First-principles data

Within TM, CoZr5Sb3 (P6_3/mcm, #193) is found to have an average DOS within approximately ±0.4 eV of the Fermi level of 0.712 states/eV per atom.

Within r²SCAN, ordered Cd0.4Hg0.6S0.4Te0.6 (R3m, #160) is found to have a lattice constant a of 4.458 angstrom, a lattice constant c of 54.56 angstrom, a D_calc of 6.755 g/cm3, an average nearest-neighbor distance of 2.683 angstrom and a shortest interatomic distance of 2.535 angstrom.